gas-phase electron–GeCl$_{2}$(NH$_{3}$) collision process yielding the GeCl(NH$_{3}$)⁺ fragment ion, a neutral Cl atom and 2 free electrons
functional: r2SCAN-D4//ωB97X-D3(BJ)
remark: not checked against measurements
E$_{th}$ (thermochemical, 0 K): 10.53 eV